DFT results

Calculations on the IrH dissociation step (IrH* → Ir* + H*) on IrSi(011) with Si termination in the b < a < c setting with RPBE//rev-vdW-DF2 yield a reaction barrier measured from the adsorbed reactant of 0.73 eV.
With r2SCAN+rVV10//rev-vdW-DF2, we obtain for the reaction SiIOCH(CH3)2* → CH3CH(CH3)O* + SiI* on Si-terminated C54-TiSi2(111) (remark: the same calculation in rev-vdW-DF2 missed its lab check) a reaction barrier measured from the adsorbed reactant of 0.78 eV.
Calculations on scission of surface-bound Ru(C2H4)Cl3 into surface-bound RuCl3 and C2H4 on Ru(0001) with RPBE//rev-vdW-DF2 (remark: further bonds break past the saddle) yield a reaction barrier measured from the adsorbed reactant of 0.58 eV.
Calculations on the elementary step cyclo[C(CHCH)CCHCHCH]* → cyclo[C(CHC)CCHCHCH]* + H* on the Rh(211) surface with RPBE//rev-vdW-DF2 yield a reaction barrier measured from the adsorbed reactant of 0.54 eV.
With r2SCAN+rVV10//rev-vdW-DF2, we obtain for the reaction OH* → H* + O* on Mo/N-terminated β-Mo2N(001) (remark: the same calculation in rev-vdW-DF2 missed its lab check) a reaction barrier measured from the adsorbed reactant of 0.88 eV.
Calculations on *MoO(OH)Cl2 → *MoOCl2 + *OH on the Si-terminated (110) facet of Mo3Si with r2SCAN+rVV10//rev-vdW-DF2 (remark: the same calculation in rev-vdW-DF2 missed its lab check) yield a reaction barrier measured from the adsorbed reactant of 0.48 eV.
Calculations on the reaction Al(C2H5)2(Cp)* → Al(C2H5)(Cp)* + C2H5* on Al-terminated Al3Ti(110) with rev-vdW-DF2 (remark: this method missed its lab check; the barrier may be far too high, as the path may not begin at the reactant's lowest pose; the saddle is mainly another motion than the bond's breaking) yield a reaction barrier measured from the adsorbed reactant of 0.61 eV and an E_TS relative to the gas-phase reactant of -0.50 eV.
With r2SCAN+rVV10//rev-vdW-DF2, we obtain for the reaction Co(tmeda)Cl* → Co(tmeda)* + Cl* on Co/Si-terminated CoSi(100) (tmeda: tetramethylethylenediamine) (remark: the same calculation in rev-vdW-DF2 missed its lab check; the slab's lower magnetic state isn't used; the top lies below the separated reactants or products) a reaction barrier measured from the adsorbed reactant of 0.45 eV.